Computed values

## Co2AlGe2 in P-3m1, trigonal
SevenNet-l3i5 (machine-learned potential) results
K0: 125 GPa

## HfZr3V4Ge4 in I4mm, tetragonal
PET-OMat-S (machine-learned potential) results
K0: 147 GPa

## Pt2Pd2CoNi3 in C2/m
EAM (force field) results
K0: 204 GPa

## ZrAu2 in I4/mmm, tetragonal
DFT-PBEsol results
K0: 168 GPa

## Li2SrBr4 in C2/m
PET-OMAD-S (machine-learned potential) results
K0: 12 GPa

## Sc3Ir3Co3Al2In in Imm2
PET-OMat-S (machine-learned potential) results
K0: 163 GPa

## TiAu4Al3 in P4/mmm
PET-OMat-S (machine-learned potential) results
K0: 122 GPa

## Ba4MgZn3Ge4 in I-42m
SevenNet-l3i5 (machine-learned potential) results
K0: 26 GPa

## Mo5Ge2Si3 in P4/mmm, tetragonal
PET-OMAD-S (machine-learned potential) results
K0: 207 GPa

## GaBNAs in Pmc21
PET-OMat-S (machine-learned potential) results
K0: 129 GPa

## TiZrGe2As2 in P4mm, tetragonal
DFT-HSE06 results
K0: 123 GPa

## Li5Ni in P-62m
DFT-PBEsol results
K0: 26 GPa